compound; case; theory; shortest bond from adsorbate O to surface Cu [Å]; largest change in C-O bond length on adsorption [Å]; largest change in C-C bond length on adsorption [Å]
SiPh(OMe)3 adsorbed on bare Cu(111); non-dissociative adsorption, θ = 0.67 nm⁻²; r2SCAN+rVV10; 2.33; 0.016; 0.012